Formula & Space group & Theory & Formation enthalpy [eV per atom] & measured \\
\hline
LaIr3Si2 & P6/mmm & r2SCAN & -1.01 & - \\
LiYTe$_{2}$ & P3m1 & r2SCAN & -1.52 & - \\
PbGeS$_{3}$ & P2$_{1}$/c & PBE & -0.44 & - \\
ZnF2 & Pa-3 & r2SCAN & -2.56 & ZnF2 (P42/mnm): formation enthalpy -764.4 kJ/mol (298 K, fluorine bomb calorimetry) \\
NaCl-type CuCl & - & r2SCAN+rVV10 & -0.47 & CuCl (F-43m): formation enthalpy -137 kJ/mol (298 K) \\
B3PO6 & C2 & PBE & -2.17 & - \\
chalcopyrite-type LiPN$_{2}$ & - & r2SCAN+rVV10 & -1.01 & - \\
YbIBr & P3m1 & r2SCAN+rVV10 & -1.96 & - \\
Fe$_{2}$V$_{3}$O$_{8}$ & Cm & r2SCAN+U & -2.18 & - \\
CsSb$_{2}$Se$_{4}$ & P$\bar{1}$ & r2SCAN & -0.61 & - \\
monoclinic double perovskite Sr$_{2}$CaMoO$_{6}$ & - & PBE & -2.69 & - \\
La2BiH3 & C2/m & HSE06 & -0.87 & - \\
CsTbS$_{2}$ & I4/mcm & r2SCAN & -1.90 & - \\
RbTaF$_{6}$ & R$\bar{3}$m & r2SCAN & -3.52 & - \\
MgMo(OH)$_{6}$ & P1 & r2SCAN+U+rVV10 & -1.57 & - \\
Tl$_{4}$TbTe$_{5}$ & R$\bar{3}$m & r2SCAN+rVV10 & -0.60 & - \\
FeO(OH) & Fdd2 & r2SCAN+U & -1.47 & FeO(OH) (goethite, Pnma): formation enthalpy -559.33 kJ/mol (298.15 K) \\
Ba$_{2}$CuF$_{6}$ & Cmce & PBEsol & -3.12 & - \\
Na$_{3}$PO$_{4}$ & P$\bar{4}$2$_{1}$c & r2SCAN & -2.33 & Na3PO4 (tetragonal, P-421c): formation enthalpy -1917 kJ/mol (298 K) \\
RbNaMgO$_{2}$ & C2/c & r2SCAN & -1.93 & - \\
HP2O2F3 & P-1 & r2SCAN+D4 & -1.97 & - \\
UW$_{4}$C$_{4}$ & I4/m & r2SCAN & -0.16 & - \\
TlTa$_{2}$O$_{4}$F$_{3}$ & I4/mcm & r2SCAN+rVV10 & -2.96 & - \\
LiMn$_{3}$Co$_{3}$P$_{4}$ & P$\bar{6}$m2 & r2SCAN & -0.61 & - \\
Cs$_{2}$ThO$_{3}$ & Immm & r2SCAN+rVV10 & -2.63 & - \\
FrTlLu$_{2}$Se$_{4}$ & R$\bar{3}$m & HSEsol & -1.68 & - \\
adamite-type Co$_{2}$(PO$_{4}$)(OH) & - & r2SCAN+U & -1.82 & - \\
LiCa2Zn & P4/mmm & r2SCAN & -0.13 & - \\
TiCuGaGe & P4/nmm & r2SCAN+rVV10 & -0.30 & - \\
LuAgCu$_{4}$S$_{4}$ & P2/c & HSE06 & -0.75 & - \\
Y4Ni4Si7 & Cmcm & r2SCAN & -0.85 & - \\
MnIr$_{2}$Al$_{4}$ & R$\bar{3}$m & r2SCAN & -0.85 & - \\